DFT results

At the LC-ωPBE-D3(BJ)/SMD//B3LYP-D4 level, the aqueous cleavage of the Zr-O bond of Zr(OH)3-OZr(OH)3 (a cluster model of ZrO2) by OH⁻ (3 further explicit waters, etchant at 1 mol/L, hydrolysis) (remark: this method missed its lab check; the metal has fewer neighbors than in many solids, so may react far more easily than its film; the metal may hold too few waters; ωB97M-V's barriers on metals are below measured ones; forms with a further bridge, which can be much lower, were left out) shows a Gibbs energy barrier at 25 °C (largest rise from the reactants or any minimum reached first) of 49.7 kJ/mol and a log10 of the Eyring rate per bond in s⁻¹ (25 °C, 1 mol/L of etchant) of 4.1.
At the r²SCAN+rVV10 level, a (10-10) slab in vacuum with 6 cation layers cleaved from bulk wurtzite GaN (space group P6_3mc) (2×1 in-plane cell, uptake of 2 H2O per face per 33 Å²) (remark: the same calculation in HSE06 missed its lab check; sensitive to the arrangement of H; the k-mesh can miss a band edge) shows an ionisation energy (from the bulk band edge, mean of both faces) of 6.43 eV.
At the r²SCAN level, an O atom (bonded to 1 In, 1 Ga and 1 Zn; 3.34 Å from the defect) at interstitial H (charge -1; as a hydroxyl; nearest metals In at 2.7 Å, In at 2.8 Å, In at 2.8 Å, Ga at 2.8 Å and Ga at 2.9 Å) in low-density a-InGaZnO4 model with ρ = 4.75 g·cm⁻³ (remark: such values missed their lab check; a learned potential made the glass; it may ionize in a larger cell; metals trap two of the electrons, and in HSE06 such forms are almost never as stable as charge +1; includes a lasting rearrangement of the glass) shows a quadrupole coupling C_Q of ¹⁷O of 3.03 MHz and a field-gradient asymmetry η of 0.80.
At the GGA-PBEsol level, the band of the bend of OH bonded to Hf and Zr (mixed with the Hf-O stretch of OH bonded to Hf and Zr; the 3rd highest in wavenumber of 3 such; one mode per cell) at the reacting site after the step O-H* + HfCl4 → O-HfCl3* + HCl on hydroxyl-covered monoclinic ZrO2(-111) with 4.5 bridged OH groups per nm² (1.3 nm² surface cell) (remark: such values missed their lab check in r2SCAN+rVV10; the product may have lower forms) shows a harmonic wavenumber of 464 cm-1.
At the r²SCAN level, a Zn atom (neighbours O at 1.98, 2.00, 2.11, 2.14 and 2.24 Å; nearest metal Ga at 2.85 Å; 2.56 Å from the defect) at interstitial H (charge +1; as a hydroxyl; nearest metals Ga at 2.4 Å, In at 2.5 Å, Zn at 2.6 Å, In at 2.6 Å and Zn at 3.0 Å) in amorphous InGaZnO_x (In/Ga/Zn molar ratio 2/1/1) (remark: such values missed their lab check; a learned potential made the glass) shows a quadrupole coupling C_Q of ⁶⁷Zn of -9.0 MHz and a field-gradient asymmetry η of 0.65.
According to r²SCAN+rVV10, one Sr atom on a perfect, vacancy-free 1T-PtS2 ML sheet (freestanding) (adsorbed state, 48-atom supercell of the sheet) has a highest filled level relative to the vacuum (on the atom's side) of -4.06 eV and a lowest empty level relative to the vacuum (on the atom's side) of -3.47 eV.
According to HSE06-D3//r²SCAN+rVV10, AlMe2(OiPr) adsorbed on a free monolayer of MoS2, with one top S in 16 missing (non-dissociative adsorption, θ = 0.72 nm⁻²) (remark: not checked against measurements; counts from the monomer, though the vapour can be largely dimers) has an adsorption energy (negative if bound) of -1.04 eV.
According to HSE06 on r²SCAN+rVV10 geometries, tetragonal Hf0.5Zr0.5O2 (P42/nmc) whose cation sites are 3.12% La and 3.12% Y and whose O sites are 1.56% vacant for charge compensation (fully relaxed, single Hf15Zr15LaYO63 SQS) (remark: not checked against measurements; the tetragonal cell is distorted, and is tetragonal only on average) has a highest filled level relative to the polar Pca21 phase's (aligned at the anions) of -0.05 eV and a lowest empty level relative to the polar Pca21 phase's (aligned at the anions) of 0.63 eV.